{"compound": "hydroxylated rutile SnO₂(110) with terminal OH groups at 4.7 per nm² and bridging OH groups at 4.7 per nm²", "system": "surface O atom (bonded to Sn, and to Sn of the adsorbate; accepting an H bond from O; level with the adsorbate-free surface's top heavy atom) beside the adsorbed product of the step (O)2Sn(NMe2)2* + H2O → (O)2Sn(NMe2)(OH)* + HNMe2 (earlier: Sn(NMe2)4 binds at O-H and loses NMe2 as HNMe2, then the grafted group loses NMe2 as HNMe2 to another O-H), coverage 0.78 × 10¹⁴ cm⁻²", "method": "r2SCAN on r2SCAN+rVV10 geometries", "remark": "one NMe2 had taken a further hydrogen beforehand, which the equation doesn't show; the product may have lower forms", "Bader charge of O (ground state) [e]": -1.23, "Bader charge of O (with the core hole, counting its charge) [e]": -0.75}
{"compound": "amorphous In-Ga-Zn-O (In:Ga:Zn = 2:3:1)", "system": "Zn atom (bonded to 3 O and 1 H; to 4 O without the defect; 1.77 Å from the defect) at interstitial H (charge -1; as H on metal; nearest metals Ga at 1.7 Å, Zn at 1.8 Å, Ga at 2.7 Å, Ga at 3.1 Å and In at 3.2 Å)", "method": "r2SCAN meta-GGA", "remark": "not checked against measurements; a learned potential made the glass; usually not the lowest form at this charge; without the cell's charged background, about 0.2 eV higher per unit of positive charge; with the core hole its sign may differ", "initial-state Zn 1s binding-energy shift (relative to its element's mean in the defect-free film) [eV]": -0.13, "initial-state Zn 1s binding-energy shift (relative to the same atom without the defect) [eV]": -0.03}
{"compound": "clean Ge(001)-(2×1) apart from the reaction site", "system": "reaction NH2* → NH* + H* (decomposition of an adsorbed fragment; the group's H moves to a surface Ge atom that is two bonds from its site, and its N atom bonds to a surface Ge atom that is bonded to its site) at neighbouring atoms of two dimers in one row (Ge-NH2 and Ge-H), in-plane supercell area 2.56 nm²", "method": "HSE06-D3(BJ)//r2SCAN+rVV10", "remark": "r2SCAN+rVV10 missed its lab check on barriers; a spin crossing wasn't calculated; a state with two lone dangling bonds may have a lower, spin-polarized form; its electronic state is in doubt; may be too high, as neighbouring dimers tilt alike at a saddle", "reverse barrier [eV]": 1.15}
{"compound": "amorphous InGaZnO4 (cooled at 3 K/ps)", "system": "O atom (bonded to 1 In, 1 Ga and 1 Zn; 3.66 Å from the defect) at an O vacancy with one H 2.4 Å away (charge -1; as H on metal; the missing O was bonded to 2 Ga and 1 Zn; the metals nearest to the vacant site are Zn at 1.4 Å, Ga at 1.4 Å, Ga at 2.0 Å, Zn at 3.4 Å and Zn at 3.7 Å)", "method": "r2SCAN meta-GGA", "remark": "not checked against measurements; a learned potential made the glass; it may ionize in a larger cell; metals trap two of the electrons, and in HSE06 such forms are almost never as stable as charge +1; without the cell's charged background, about 0.2 eV higher per unit of positive charge; with the core hole its sign may differ", "initial-state O 1s binding-energy shift (relative to its element's mean in the defect-free film) [eV]": -0.43, "initial-state O 1s binding-energy shift (relative to the same atom without the defect) [eV]": -0.15}
{"compound": "amorphous In-Ga-Zn-O (In:Ga:Zn = 1:2:1)", "system": "Ga atom (bonded to 4 O; 3.66 Å from the defect) at an O vacancy (charge 0; the missing O was bonded to 2 Ga and 1 Zn; nearest metals Ga at 1.6 Å, Ga at 1.9 Å, Zn at 2.6 Å, Ga at 3.0 Å and Ga at 3.1 Å)", "method": "r2SCAN meta-GGA", "remark": "not checked against measurements; a learned potential made the glass; with the core hole its sign may differ", "initial-state Ga 1s binding-energy shift (relative to its element's mean in the defect-free film) [eV]": 0.06, "initial-state Ga 1s binding-energy shift (relative to the same atom without the defect) [eV]": -0.25}
{"compound": "amorphous In₂O₃", "system": "O atom (neighbours In at 2.06 Å (which has 5 O), In at 2.12 Å (6 O), In at 2.15 Å (6 O); 3.86 Å from the defect) at an O vacancy (charge +2; the missing O was bonded to 4 In; nearest metals In at 2.1 Å, In at 2.1 Å, In at 2.6 Å, In at 3.0 Å and In at 3.5 Å)", "method": "r2SCAN meta-GGA", "remark": "not checked against measurements; a learned potential made the glass; without the cell's charged background, about 0.2 eV higher per unit of positive charge; with the core hole its sign may differ", "initial-state O 1s binding-energy shift (relative to its element's mean in the defect-free film) [eV]": -0.32, "initial-state O 1s binding-energy shift (relative to the same atom without the defect) [eV]": -0.45}
{"compound": "the gas-phase dissociative electron attachment e⁻ + Pt(CO)3(PMe3) → Pt(CO)2(PMe3)⁻ + CO", "method": "r2SCAN-D4//ωB97X-D3(BJ)", "remark": "not checked against measurements", "thermochemical threshold energy at 0 K [eV]": 0.21}
{"compound": "TS1 for OH⁻-induced cleavage of the Si-Si bond of the Si cluster model SiH₂(SiH₃)-SiH₃ in water", "system": "4 further explicit waters, etchant at 1 mol/L, associative path; at this point: Si-O forms", "method": "B3LYP-D4/C-PCM", "Si-Si distance (bond to the leaving group) [Å]": 2.344, "magnitude of the imaginary frequency [cm-1]": 74, "Si-O distance (forming bond) [Å]": 2.153, "angle between the forming bond and the bond to the leaving group [degrees]": 84}
{"compound": "reaction Ir(EtCp)(cod)* → Ir(cod)* + (EtCp)* on Ir(211) precovered with 1.1 (EtCp) per nm²", "system": "1.82 nm² cell, cod: 1,5-cyclooctadiene", "method": "RPBE//rev-vdW-DF2", "remark": "the barrier may be far too high, as the path may not begin at the reactant's lowest pose; the layer rearranges into a higher form than its reference, and a lower one may exist; the search may have missed a lower arrangement of the layer; the path may rise further; any barrier to entering the layer is left out; only an estimate, as no saddle converged", "energy of the transition state relative to the gas-phase reactant [eV]": 1.65}
{"compound": "NiCp(NO) adsorbed on Si-terminated NiSi2(111) precovered with 15.6 Ni per nm²", "system": "slab cell with a surface area of 1.15 nm²", "method": "r2SCAN+rVV10//rev-vdW-DF2", "remark": "the same calculation in rev-vdW-DF2 missed its lab check on clean surfaces", "adsorption energy (negative if bound) [eV]": -3.02}
{"compound": "α-Al₂O₃", "system": "F_{O}-Zr_{Al} complex, charge +1, spin 1/2, about C1 symmetry, nucleus: Zr with 5 O at 1.99 to 2.16 Å and 1 F at 2.12 Å, part of the defect and with the most spin", "method": "DD-PBE0 on HSE06 geometries", "remark": "not checked against measurements", "quadrupole coupling eQVzz/h of ⁹¹Zr [MHz]": -42.5}
{"compound": "Ru", "space_group": "#194", "system": "W randomly substituted for Ru, defect-to-lattice-site ratio 3.1:100", "method": "r2SCAN on PBEsol geometries", "rough share of the projected density of states at the Fermi level (on Ru) [%]": 98, "rough share of the projected density of states at the Fermi level (on W) [%]": 2}